With ωB97X-D3(BJ), we obtain for gaseous LuI (name: lutetium monoiodide) a zero-point energy of 0.013 eV and an ω_harm of 202 cm^-1. Calculations on gaseous Se(vinyl)Cl⁻ (doublet, anion of: chloro(vinyl)selenium) with ωB97X-D3(BJ) yield a zero-point energy of 1.158 eV, a harmonic wavenumber of the lowest-frequency vibration of 61 cm^-1 and a highest harmonic frequency of 3218 cm^-1. Calculations on gaseous Hf(NH2)(NMe2)⁻ (doublet, anion of: amido(dimethylamido)hafnium) with ωB97X-D3(BJ) (remark: more diffuse functions might bind the anion more) yield a zero-point energy of 2.811 eV. Calculations on gaseous SnEt2Cl (name: chlorodiethyltin) with ωB97X-D3(BJ) yield a zero-point energy of 3.582 eV. Calculations on gaseous In(AsH3)⁻ (triplet, anion of: (arsine)indium) with ωB97X-D3(BJ) yield a zero-point energy of 0.602 eV, a harmonic wavenumber of the lowest-frequency vibration of 108 cm^-1 and a highest harmonic frequency of 2143 cm^-1. With ωB97X-D3(BJ), we obtain for gaseous Ni(OMe)⁻ (triplet, anion of: methoxonickel) (remark: a ground state's spin is unsure) a zero-point energy of 1.070 eV and a highest harmonic frequency of 2919 cm^-1. With ωB97X-D3(BJ), we obtain for gaseous Re(NMe2)⁻ (sextet, anion of: (dimethylamido)rhenium) a zero-point energy of 2.170 eV. Calculations on gaseous TaCl3(NH2)⁻ (singlet, anion of: amidotrichlorotantalum) with ωB97X-D3(BJ) yield a zero-point energy of 0.774 eV, a harmonic wavenumber of the lowest-frequency vibration of 50 cm^-1 and a highest harmonic frequency of 3696 cm^-1. Calculations on gaseous SnH3(SiH3) (name: trihydrido(silyl)tin) with ωB97X-D3(BJ) yield a zero-point energy of 1.233 eV, a harmonic wavenumber of the lowest-frequency vibration of 95 cm^-1 and a highest harmonic frequency of 2252 cm^-1. With ωB97X-D3(BJ), we obtain for gaseous CuCp(OH)⁻ (singlet, rearranged, anion of: (cyclopentadienyl)(hydroxo)copper) a zero-point energy of 2.558 eV. With ωB97X-D3(BJ), we obtain for gaseous TaI5⁺ (doublet, rearranged, cation of: tantalum pentaiodide) a zero-point energy of 0.097 eV and a highest harmonic frequency of 267 cm^-1. Calculations on gaseous RhCl(NH2) (name: amidochlororhodium) with ωB97X-D3(BJ) (remark: a ground state's spin is unsure) yield a zero-point energy of 0.728 eV, a harmonic wavenumber of the lowest-frequency vibration of 97 cm^-1 and a highest harmonic frequency of 3587 cm^-1. With ωB97X-D3(BJ), we obtain for gaseous RuCp(dmpd)⁻ (doublet, rearranged, anion of: (cyclopentadienyl)(2,4-dimethylpentadienyl)ruthenium) (remark: the ion is at best metastable) a zero-point energy of 6.585 eV. With ωB97X-D3(BJ), we obtain for gaseous NMe2⁻ (singlet, anion of: dimethylaminyl radical) a zero-point energy of 2.042 eV. With ωB97X-D3(BJ), we obtain for gaseous InH2(OH2)⁺ (singlet, cation of: aquadihydridoindium) a zero-point energy of 1.023 eV, a harmonic wavenumber of the lowest-frequency vibration of 293 cm^-1 and a highest harmonic frequency of 3878 cm^-1. Calculations on gaseous TeCl(NHMe)⁻ (doublet, anion of: chloro(methylamido)tellurium) with ωB97X-D3(BJ) yield a zero-point energy of 1.463 eV, a harmonic wavenumber of the lowest-frequency vibration of 44 cm^-1 and a highest harmonic frequency of 3589 cm^-1. With ωB97X-D3(BJ), we obtain for gaseous GeFBr⁻ (doublet, anion of: bromofluorogermylene) a zero-point energy of 0.057 eV. With ωB97X-D3(BJ), we obtain for gaseous H2CN⁻ (singlet, anion of: methaniminyl radical) a zero-point energy of 0.635 eV. Calculations on gaseous n-C6H14 (name: hexane) with ωB97X-D3(BJ) yield a zero-point energy of 5.180 eV. Calculations on gaseous Hf(CH2tBu)Cl3⁺ (doublet, rearranged, cation of: trichloro(neopentyl)hafnium) with ωB97X-D3(BJ) yield a zero-point energy of 4.132 eV. Calculations on gaseous TiBr2 (name: titanium dibromide) with ωB97X-D3(BJ) yield a zero-point energy of 0.041 eV. Calculations on gaseous WFCl3⁻ (quartet, anion of: trichlorofluorotungsten) with ωB97X-D3(BJ) yield a zero-point energy of 0.138 eV, a harmonic wavenumber of the lowest-frequency vibration of 55 cm^-1 and a highest harmonic frequency of 587 cm^-1. With ωB97X-D3(BJ), we obtain for gaseous ReO2H⁺ (doublet, cation of: hydridodioxorhenium) a zero-point energy of 0.379 eV. With ωB97X-D3(BJ), we obtain for gaseous NiH2⁺ (doublet, rearranged, cation of: nickel dihydride) a zero-point energy of 0.401 eV.